Computed values

formula, symmetry, system, method, remark, energy of formation [eV]
HfCo3Al2, #164, "neutral Hf-on-Al antisite (Hf_Al) (next to 3 Al, 8 Co and 3 Hf), 36-atom cell, chemical potentials of the pure elements", r²SCAN+rVV10, doubtful: it includes the strain energy of another functional's geometry, 0.55
RuGa2Al6, P31m, "neutral Ru-on-Al antisite (13-fold site), 27-atom cell, from the pure elements", AM05, doubtful: it includes the strain energy of another functional's geometry, 0.05
La2RuIrP2O2, P-4m2, "neutral N interstitial, 32-atom cell, from the pure elements", PBEsol, -, 0.40
WPtCu, #129, "neutral Pt vacancy (V_Pt), 54-atom cell, chemical potentials of the pure elements", PET-MAD-S 1.6 (machine-learned potential), -, 2.57
Ga6AlAs4Sb3, #8, "neutral Sb vacancy (V_Sb) (site 3 of 3), 42-atom cell, chemical potentials of the pure elements", r²SCAN, doubtful: it includes the strain energy of another functional's geometry, 2.84
Mo5Pt4, #139, "neutral Pt vacancy (V_Pt), 27-atom supercell, Mo-rich conditions", SG4, doubtful: it includes the strain energy of another functional's geometry, 3.18
Pb7Bi4Se13, #2, "neutral Cu interstitial defect (Cu_i), 48-atom cell, chemical potentials of the pure elements", HSE06, doubtful: it includes the strain energy of another functional's geometry, 0.78
Hf3Ta2Ge3, P63/mcm, "neutral Ne interstitial, 32-atom cell, from the pure elements", vdW-DF3-opt2, doubtful: it includes the strain energy of another functional's geometry, 3.84
Rh3Ge2, #164, "neutral Rh vacancy (V_Rh) (12-fold site), 30-atom supercell, Ge-rich conditions", r²SCAN+SOC, doubtful: it includes the strain energy of another functional's geometry, 0.64
Sr2IrNi, R3m, "neutral Sr interstitial, 28-atom cell, from the pure elements", BEEF-vdW, doubtful: it includes the strain energy of another functional's geometry, 2.11
Mn2PtNi9, #65, "neutral Pt-on-Ni antisite (Pt_Ni) (site 4 of 4), 24-atom cell, chemical potentials of the pure elements", PBEsol, -, -0.06
Mg2InAl3O8, #12, "neutral Al vacancy (V_Al) (4-fold site), 28-atom cell, chemical potentials of the pure elements", vdW-DF-cx, doubtful: it includes the strain energy of another functional's geometry, 12.40
CaHf2Ni9, #166, "neutral Hf vacancy (V_Hf), 36-atom cell, chemical potentials of the pure elements", BEEF-vdW, doubtful: it includes the strain energy of another functional's geometry, 2.64
Ta4Rh3, #191, "neutral Ta-on-Rh antisite (Ta_Rh), 28-atom supercell, Ta-rich conditions", PBEsol, -, 0.37
Cs2AgPbCl6, #87, "neutral Ag-on-Pb antisite (Ag_Pb), 40-atom cell, chemical potentials of the pure elements", LDA, doubtful: it includes the strain energy of another functional's geometry, 2.78
CdHg3Zn2S6, #156, "neutral S vacancy (V_S) (site 6 of 6), 36-atom cell, chemical potentials of the pure elements", SOGGA, doubtful: it includes the strain energy of another functional's geometry, 2.24